Calculated properties

1. amorphous InGaZnO4 (cooled at 3 K/ps), O atom (bonded to 2 In and 2 Zn; 3.55 Å from the defect) at an O vacancy holding two H (charge 0; as two H on metals; the missing O was bonded to 2 In and 2 Zn; nearest metals In at 2.0 Å, Zn at 2.0 Å, Zn at 2.2 Å, In at 2.7 Å and Ga at 3.3 Å): DFT-r2SCAN (remark: not checked against measurements; a learned potential made the glass; with the core hole its sign may differ) O 1s binding energy shift without final-state effects, relative to the O average in the defect-free film -0.15 eV, initial-state O 1s core-level binding energy shift relative to the same atom in the defect-free structure 0.31 eV
2. the aqueous cleavage of the Hf-O bond of HfF3-OSi(OH)3 (a cluster model of a silicate of Hf) by HF with H3O⁺, 3 further explicit waters, etchant at 1 mol/L, its parts already together, a path on which the metal first binds the new group: ωB97M-V/C-PCM//B3LYP-D4 (remark: this method missed its lab check; the change with temperature is unreliable; B3LYP-D4 and ωB97M-V disagree, so the saddle may be misplaced; the metal has fewer neighbors than in many solids, so may react far more easily than its film; the metal may hold too few waters; ωB97M-V's barriers on metals are below measured ones; forms with a further bridge, which can be much lower, were left out) log10 of the pseudo-first-order Eyring rate constant per bond in s⁻¹ at 80 °C and 1 mol/L preassociated etchant 9.4